Simulation summary

Q: What does rev-vdW-DF2 give for PbTe (P63/mmc) (+1.2% biaxial strain in the (11-20) plane)?
A: The minimum optical phonon frequency ω_min at the Γ point (imaginary modes negative) is -43.10 cm^-1.

Task: estimate the GGA-PBEsol result for orthorhombic VHf₂MoC₄ (Pmmm).
Answer: volume 10.8 Å³/atom

Task: estimate the PET-OMAD-S (machine-learned potential) result for tetragonal AuB (P4/nmm).
Answer: volume 12.0 Å³/atom

Q: What does GGA-PBEsol give for rhombohedral NaCeS₂ (R3̄m)?
A: The lattice parameter a is 4.079 Å, the length of lattice vector c is 19.70 Å, the density ρ is 3.989 g/cm3, the average nearest-neighbor distance is 2.840 Å and the mean Na–neighbor distance (6 nearest neighbors) is 2.935 Å.

Q: What does GGA-PBEsol give for Si4C3Ge (Pmm2) (+2% biaxial strain in the (001) plane, other dimensions held) (remark: without LO-TO splitting)?
A: The maximum zone-center phonon frequency (no LO-TO splitting) is 760 cm^-1.

Task: estimate the rSCAN result for Ga2BP3 (Cmc21) (+1.5% uniaxial strain along [010]).
Answer: calculated smallest valence-to-conduction band gap at the same k-point 1.623 eV

Q: What does r²SCAN give for monoclinic Hf₃SnSe₈ (P2)?
A: The density ρ is 6.984 g/cm3, the average nearest-neighbor distance is 2.626 Å, the lattice parameter a is 6.033 Å, the lattice constant b is 7.601 Å, the length of lattice vector c is 6.667 Å and the β angle of the conventional unit cell is 90.58 °.

Q: What does r2SCAN+rVV10 give for tetragonal VRh₂Ni (P4/mmm) (lattice fixed to that of TiRh₂Ni) (remark: doubtful)?
A: The N(E) within ~0.2 eV of E_F is 0.567 states/eV per atom, the mean magnitude of the group velocity on the Fermi surface is 3.588 10⁵ m/s, the spin polarisation near the Fermi level is -47.30 % and the largest local spin magnetic moment μ_spin is 0.655 Bohr magnetons.

Task: estimate the GGA-PBEsol result for trigonal YScAlN₃ (P3m1) (uniaxial ε_[11̄00] = +1.6%, ε_⊥ = 0).
Answer: calculated band-gap energy 0.26 eV

Task: estimate the HSE result for PtS (P42/m) (+1.5% biaxial strain in the (001) plane).
Answer: calculated band-gap energy 1.20 eV
Experiment gives unstrained PtS (P42/mmc) an optical gap of 0.8 eV (298 K).

Task: estimate the HSE result for orthorhombic YCoAl₂ (Cmcm) (uniaxial strain ε = +1% along [100]).
Answer: minimum optical phonon frequency ω_min at the Γ point (imaginary modes negative) 114.6 cm^-1

Task: estimate the PET-OMat-S (machine-learned potential) result for orthorhombic Cd₄BeSe₂Te₃ (Imm2).
Answer: E_form -0.48 eV atom⁻¹

Task: estimate the SevenNet-0 (machine-learned potential) result for monoclinic VMoGe₄ (C2/m) (remark: without LO-TO splitting).
Answer: maximum zone-center phonon frequency (no LO-TO splitting) 208 cm^-1

Task: estimate the r²SCAN result for orthorhombic AlB₂N₃ (Cmc2₁) (+2% equibiaxial strain in (001)) (remark: without LO-TO splitting).
Answer: maximum zone-center phonon frequency (no LO-TO splitting) 1084 cm^-1

Task: estimate the r²SCAN result for orthorhombic TiTaRuAl₃ (Amm2).
Answer: N(E) within ~0.2 eV of E_F 0.607 states/eV per atom, direction-averaged Drude plasma frequency 4.362 eV and orientationally averaged ρλ figure of merit 12.13 10⁻¹⁶ Ω m²

Q: What does r²SCAN give for monoclinic Na₄AuBr₂Cl (P2/m)?
A: The calculated band-gap energy is 2.82 eV.